[AFQMC, under hydrostatic pressure] NaCl-type SrO, on the r2SCAN structure (remark: in a supercell of 8 atoms, carried to the infinite crystal by the RPA): bulk elastic modulus = 96 GPa; vs experimental value: bulk modulus 91.2 GPa (adiabatic)